IrPdZn₆ (space group Pmm2, orthorhombic) was studied in r2SCAN, where its density of electronic states at εF equals 0.29 per eV per atom.

Within r2SCAN, MgAgGa₂ (space group P4/mmm, tetragonal) is found to have a density of electronic states at εF of 0.31 per eV per atom.

Within r2SCAN, Pd₆GaSb (space group P4/mmm, tetragonal) is found to have a density of electronic states at εF of 0.26 per eV per atom.

Sr₂Au₃Al₄Ge (space group P4̄m2, tetragonal) was studied in r2SCAN, where its density of electronic states at εF equals 0.40 per eV per atom.